{"formula": "ordered Ba0.5Sr0.5Zr0.5Ti0.5O3", "sg": "Pmmm, orthorhombic", "case": "-2.4% [010] uniaxial strain", "xc": "PBEsol", "theoretical band gap E_g [eV]": 2.18}